DFT results

Task: estimate the r2SCAN+rVV10 result for InBr [Cmcm].
Answer: density ρ 5.20 g/cc, decomposition energy (negative if stable) -19 meV per atom and cohesive energy of the solid 2.81 eV atom⁻¹
In experiments on it, the density is 4.96 g/cm³ (orthorhombic).

Task: estimate the DFT-r2SCAN result for CaScGe₂ [Pmmn].
Answer: density ρ 4.43 g/cc, decomposition energy (negative if stable) 51 meV per atom, cohesive energy of the solid 4.24 eV atom⁻¹ and density of states at the Fermi energy 0.43 per eV per atom

Q: What does r2SCAN+rVV10 give for 6R-TaSe₂ [R3m]?
A: The density ρ is 8.45 g/cc, the cohesive energy of the solid is 5.51 eV atom⁻¹ and the density of states at the Fermi energy is 0.51 per eV per atom.
Measurements on TaSe2 (α) find a density of 8.6 g/cm³.

Q: What does r2SCAN+rVV10 give for ThB₂C [R3̄m]?
A: The density ρ is 8.94 g/cc, the decomposition energy (negative if stable) is -8 meV per atom, the cohesive energy of the solid is 7.27 eV atom⁻¹ and the density of states at the Fermi energy is 0.17 per eV per atom.

Q: What does DFT-PBEsol give for Cu3RhCl6 [R3]?
A: The density ρ is 3.97 g/cc.

Task: estimate the DFT-r2SCAN result for MgGa2O4 [R3m].
Answer: density ρ 5.24 g/cc and cohesive energy of the solid 5.05 eV atom⁻¹
In the lab, MgGa2O4 (spinel, Fd-3m) shows a density of 5.298 g/cm³ (X-ray density).

Q: What does r2SCAN+rVV10 give for InCl [P6₃/mmc]?
A: The density ρ is 3.22 g/cc, the decomposition energy (negative if stable) is 188 meV per atom and the cohesive energy of the solid is 2.80 eV atom⁻¹.
When InCl (P213) is measured, the cohesive energy is 2.95 eV per atom. When InCl (phase not stated) is measured, the density is 4.19 g/cm³ (cubic).

Q: What does r2SCAN+rVV10 give for Sr2O(O2) [C2/m]?
A: The density ρ is 4.89 g/cc, the decomposition energy (negative if stable) is 32 meV per atom and the cohesive energy of the solid is 4.97 eV atom⁻¹.

Task: estimate the DFT-r2SCAN result for ThAgAu₂ [Fm3̄m].
Answer: density ρ 13.92 g/cc, decomposition energy (negative if stable) 36 meV per atom, cohesive energy of the solid 4.46 eV atom⁻¹ and density of states at the Fermi energy 0.81 per eV per atom

Task: estimate the DFT-r2SCAN result for Rb₂B₉C₂N₇ [Cmcm].
Answer: density ρ 2.24 g/cc, decomposition energy (negative if stable) -62 meV per atom and cohesive energy of the solid 6.35 eV atom⁻¹

Task: estimate the r2SCAN+rVV10 result for α-Po.
Answer: density ρ 9.51 g/cc, decomposition energy (negative if stable) 24 meV per atom, cohesive energy of the solid 2.44 eV atom⁻¹ and density of states at the Fermi energy 0.56 per eV per atom
In the lab, it shows a density of 9320 kg/m³, or 9.32 g/cm³ (α-Po, 298 K) and a cohesive energy of 145 kJ/mol (0 K).

Task: estimate the r2SCAN+rVV10 result for Li₄TaO₄F [C2/m].
Answer: density ρ 5.60 g/cc, decomposition energy (negative if stable) 24 meV per atom and cohesive energy of the solid 5.53 eV atom⁻¹